* Pb7S2I3Br7 (Pm): DFT (PBE) density 5.85 g cm⁻³, energy relative to competing phases 37 meV atom⁻¹, cohesion energy 2.88 eV/atom
* BaAuIn (P-62m): DFT (PBE) density 8.25 g cm⁻³, energy relative to competing phases 9 meV atom⁻¹, cohesion energy 3.04 eV/atom, DOS at the Fermi level 0.66 per eV per atom
* YRh2SnSi (P4/nmm): DFT (r2SCAN) density 8.02 g cm⁻³, energy relative to competing phases 35 meV atom⁻¹, cohesion energy 5.55 eV/atom, DOS at the Fermi level 0.39 per eV per atom
* Ti2NiAs (Pmn21): DFT (PBE) density 6.31 g cm⁻³, energy relative to competing phases 79 meV atom⁻¹, cohesion energy 5.25 eV/atom, DOS at the Fermi level 0.70 per eV per atom
* PtTaS2 (P6_3/mmc): DFT (r2SCAN) density 10.51 g cm⁻³, energy relative to competing phases 151 meV atom⁻¹, cohesion energy 5.72 eV/atom, DOS at the Fermi level 0.30 per eV per atom
* NaCaPuF6 (P3): DFT (r2SCAN) density 5.99 g cm⁻³, energy relative to competing phases 5 meV atom⁻¹, cohesion energy 5.23 eV/atom
* MgHg2Cl6 (C2/m): DFT (r2SCAN) density 4.66 g cm⁻³, energy relative to competing phases 76 meV atom⁻¹, cohesion energy 2.33 eV/atom
* Pd3Sb (Cmcm): DFT (r2SCAN) density 11.19 g cm⁻³, energy relative to competing phases 24 meV atom⁻¹, cohesion energy 4.11 eV/atom, DOS at the Fermi level 0.52 per eV per atom
* NaGaSe2 (I-42d), treated as non-magnetic: DFT (PBE) density 3.77 g cm⁻³, cohesion energy 3.10 eV/atom
* Nb3TeI4Br3 (P3m1): r²SCAN+rVV10 density 5.77 g cm⁻³, energy relative to competing phases -7 meV atom⁻¹, cohesion energy 3.86 eV/atom
* CaNb2B6 (P6/mmm): DFT (PBE) density 5.33 g cm⁻³, energy relative to competing phases -20 meV atom⁻¹, cohesion energy 6.55 eV/atom, DOS at the Fermi level 0.31 per eV per atom
* CsTc2As2 (I4/mmm): DFT (r2SCAN) density 6.61 g cm⁻³, cohesion energy 4.16 eV/atom, DOS at the Fermi level 0.485 per eV per atom